Simulation summary

## clean phosphorus-terminated silicon (001) surface, 2×1, neutral N atom on Si's site, 2.36 nm² supercell
r2SCAN+rVV10 results
remark: includes a rearrangement of the surface
mean bond length of N to its host neighbors in the third layer below a dimer row: 1.94 angstrom
mean host–N bond length for substitutional N in the fourth atomic layer between the dimer rows: 1.84 angstrom
mean nitrogen–host bond length in the fourth atomic layer under a dimer row: 1.98 angstrom
mean bond length ⟨d(N–host)⟩ for N at a site in the 6th atomic layer: 1.84 angstrom